## Ba2LaRuO6 (space group R-3), Hf_{La} defect, 1 of 4 replaced
DFT (PBE) results
remark: doubtful
total magnetization of the cell: 11 μ_B
highest spin magnetic moment among all atomic sites: 1.984 μ_B

## HfWTi2O8 (space group Pm), Ta_{Ti} defect (site 1 of 2), 1 of 8 replaced
DFT (LDA) results
electronic DOS in a window of about ±0.4 eV centered on the Fermi energy: 0.144 states/eV per atom